Crystal & Space group & Functional & v$_t$ (polycrystal) [km s⁻¹] & Debye characteristic temperature from elastic data [K] \\
\hline
tetragonal La$_2$Rh$_4$FeAs$_3$ & P$\bar{4}$m2 & DFT (r2SCAN) & 2.550 & 323.2 \\
monoclinic Cs$_2$PbCl$_4$ & C2/m & DFT-PBEsol & 1.435 & 147.0 \\
Co2P & Fm-3m & DFT (LDA) & 4.035 & 606.9 \\
rhombohedral Zr$_6$O$_3$N & R$\bar{3}$ & SevenNet-l3i5 (machine-learned potential) & 3.024 & 415.9 \\